Simulation summary

r2SCAN+rVV10 gives hexagonal In4W6N9 (P-6m2) an enthalpy of formation of -0.48 eV per atom.
r²SCAN predicts that monoclinic zinc nitride (C2/m) has an enthalpy of formation of 0.01 eV per atom. Measurements on Zn3N2 (cubic, Ia-3) find a formation enthalpy of -23 kJ/mol, or -0.0477 eV/atom.
r2SCAN+rVV10 gives monoclinic LiGdHg7Zn7Se8S8 (Cm) an enthalpy of formation of -0.68 eV per atom.
r²SCAN gives monoclinic MgBe4Ga2Si2N8 (P2/c) an enthalpy of formation of -1.04 eV per atom.
r²SCAN gives hexagonal TiWPd6 (P6_3/mmc) an enthalpy of formation of -0.29 eV per atom.
r²SCAN predicts that hexagonal Co3Ga (P6_3/mmc) has an enthalpy of formation of -0.01 eV per atom.
r²SCAN gives monoclinic CdZnGaAlSbAsS2 (P2_1) an enthalpy of formation of -0.62 eV per atom.
r²SCAN gives orthorhombic Ta5NbIr4Pt2Al4Sb2 (C222) an enthalpy of formation of -0.73 eV per atom.